Computed values

compound  system  method  remark  result
reaction Al(hfac)* → Al* + hfac* on Rh(111)  hfac: hexafluoroacetylacetonate  harmonic transition-state theory on optB88-vdW//rev-vdW-DF2  the same calculation in rev-vdW-DF2 missed its lab check on barriers  base-10 logarithm of the forward reaction rate constant in s⁻¹ at 200 °C -2.8; base-10 logarithm of the forward reaction rate constant in s⁻¹ at 300 °C 0.0; base-10 logarithm of the forward reaction rate constant in s⁻¹ at 400 °C 2.0; lg(k_rev/s⁻¹) at 300 °C, site-normalised, unit coverages 10.8
hydroxylated monoclinic HfO2(-111), with 2.3 terminal OH and 2.3 bridging OH per nm²  Zr atom (in Cl3Zr; bonded to 3 Cl, and to 3 O of the surface) of the adsorbed product of the step O-H* + ZrCl4 → O-ZrCl3* + HCl, coverage 0.76 per nm²  r2SCAN+rVV10  the product may have lower forms  smallest bond length d(Zr–Cl) 2.37 Å; max. Zr-Cl bond distance 2.61 Å; shortest Zr–O_surf bond distance 2.00 Å; longest adsorbate–surface Zr–O bond 2.25 Å; vertical distance above the highest heavy atom of the adsorbate-free surface 0.6 Å
CH* dissociation to C* and H* on NbSi₂(10-12) terminated by Si  -  r2SCAN+rVV10//rev-vdW-DF2  not checked against measurements  Δ_rE for separately adsorbed species 0.68 eV
(0001) surface of β-Si₃N₄ bearing 6.0 NH₂ and 6.0 NH per square nanometer  band of the Si-N stretch of NH bonded to Hf and Si (mixed with the motion of the slab's own bonds; one mode per cell) at the reacting site after the step N-H* + Hf(NMe2)4 → N-Hf(NMe2)3* + HNMe2, 1.5 nm² surface cell  rev-vdW-DF2  not checked against measurements; the product may have lower forms  infrared intensity per cell for polarization perpendicular to the surface 99 km/mol